When nickel replacing aluminum (Ni_Al) in AlN (charge 0, spin 3/2, about C3v symmetry, nucleus: Al with 4 N at 1.89 to 1.90 Å, 3.07 Å from the atom with the most spin, mean of 3 alike) is calculated with DFT-HSE06, the ²⁷Al C_Q is 1.79 MHz, the η_Q is 0.14, the integrated spin magnetization in the atom's Voronoi volume is 0.006 electrons, the spin-up minus spin-down p occupation in the atom's PAW sphere is 0.001 electrons and the d-orbital spin population in the atom's PAW sphere is 0.002 electrons.
When a fluorine–hydrogen defect pair (F_O–H_i) in theta-Al2O3 (charge -1, spin 1/2, on the O site with 3 Al at a mean 1.83 Å, about C1 symmetry, nucleus: Al with 6 O at 1.79 to 2.03 Å, 3.24 Å from the atom with the most spin) is calculated with r2SCAN on HSE06 geometries (remark: this charge is never the stable one), the ²⁷Al C_Q is -7.50 MHz and the integrated spin magnetization in the atom's Voronoi volume is 0.013 electrons.